Computed values

methylated amorphous SiO₂ with 2.8 × 10¹⁴ Si-CH₃/cm² and 1.4 × 10¹⁴ OH/cm² (SiOCH model), full inhibitor layer of butylamine (bound by BuNH2 + OH* → C4H10N* + H2O), surface cell area 1.45 nm², 0.7 molecules nm⁻² by r2SCAN+rVV10 (remark: another form might fill its gaps; one patch of a glass that a learned potential made; the slab may have a lower form; this layer may not form) -> mean length of the N-Si bonds to the surface 1.68 Å, mean Bader charge of a molecule's largest adsorbed fragment -0.77 e, change in the cell's dipole moment from the uninhibited surface (positive if its positive end points outward) 0.14 e Å
amorphous mixed oxide of indium, gallium and zinc in the atomic proportions 10:1:1, Zn atom (bonded to 4 O; 3.20 Å from the defect) at an O vacancy holding one H (charge +1; as H on metal; the missing O was bonded to 3 In; nearest metals In at 2.1 Å, In at 2.3 Å, In at 2.4 Å, In at 2.9 Å and Zn at 3.2 Å) by LAK on r2SCAN geometries (remark: such values missed their lab check; a learned potential made the glass) -> quadrupole coupling C_Q of ⁶⁷Zn 28.5 MHz
gas-phase reaction WOF4 → WOF3 + F by CCSD(T)//PBE0-D3(BJ) -> bond dissociation enthalpy at 298 K 538.3 kJ/mol
V_O near the m-HfO₂(001)/a-SiO₂ interface, distance to interface 2 = 6.2 Å, in a-SiO₂, Si coordination number 2 by HSE (remark: one site in one model; a metastable level; includes a wider rearrangement of the stack; not converged with the cell's size; this method missed its lab check) -> transition level above valence band of monoclinic HfO2 (+2/+1) 3.25 eV, transition level below conduction band of monoclinic HfO2 (+2/+1) 2.43 eV, transition level above valence band of amorphous SiO2 (+2/+1) 3.85 eV, transition level below conduction band of amorphous SiO2 (+2/+1) 3.62 eV